First-principles data

gaseous YCl3(thf)⁺, doublet, cation of: trichloro(tetrahydrofuran)yttrium by ωB97X-D3(BJ) → charge on the Y atom from Hirshfeld population analysis (HPA) 0.84 e, lowest Hirshfeld partial charge on any Cl atom -0.23 e, most positive Cl net atomic charge by Hirshfeld partitioning -0.02 e, Hirshfeld group charge of tetrahydrofuran 0.44 e, Hirshfeld spin density on Y 0.01, minimum Cl atomic spin population (Hirshfeld) 0.00